Simulation summary

According to DFT-LDA, a neutral W vacancy in a sheet of WMo2S6 (36-atom cell, from the pure elements) (remark: doubtful: it includes the strain energy of another functional's geometry) has a defect formation enthalpy ΔH_f of 7.5 eV.
According to DFT (PBEsol), Sb at the Si position (site 5 of 5) in Si5Ge2Sn3 (Cm) (10% Sb) has a lattice parameter along the a axis of 21.53 Å, a cell length b of 4.188 Å, a cell length c of 5.777 Å, a mean distance between the dopant and its 4 nearest neighbours of 2.669 Å and a volumetric strain based on volume per atom of 3.730 %.
According to HSE06@PBE, Na2BrCl (P4/mmm) has a calculated maximum gap around the Fermi energy of 5.773 eV and a calculated occupied-unoccupied gap of 5.773 eV.
At the DFT (PBEsol) level, a neutral Hf vacancy (next to 6 N) in Hf4CN3 (Pm-3m) (32-atom cell, from the pure elements) (remark: doubtful) shows a defect formation enthalpy ΔH_f of 3.1 eV.